Computed values

Crystal	Symmetry	System	Functional	Result
AuKO	I4/mmm	-	r2SCAN+U	formation energy per atom -1.01 eV atom⁻¹
Ti8ON7	Fm-3m	-	r2SCAN	density ρ 5.41 g/cm^3; cohesive energy per atom 6.66 eV atom⁻¹; N(EF) 0.391 per eV per atom
Sn2Mo	P6222	-	r2SCAN	G-modulus 76 GPa; Young's modulus E 190 GPa
Re2MoSe4	P1	-	r2SCAN+rVV10	formation energy per atom -0.54 eV atom⁻¹
Hf5Ge3	P63/mcm	anion: Ge	r2SCAN	hydrolysis reaction energy ΔE for GeH4 generation -1.86 eV per H₂O
V2SiO5	Fddd	-	r2SCAN+U	maximum magnetic moment on an individual atom 1.48 μB; spontaneous magnetization 0.00 T; min(E_non-FM) − EFM -101 meV per magnetic atom
SnZrO4	P2/c	-	r2SCAN	self-trapping energy EST for electrons 0.28 eV; energy of the self-trapped electron level below the conduction band edge 1.45 eV; electron self-trapping energy at a metal or metalloid site 0.28 eV
TlKGeTe5 (110)	I4/mcm	-	r2SCAN+rVV10	surface energy γ 0.29 J/m2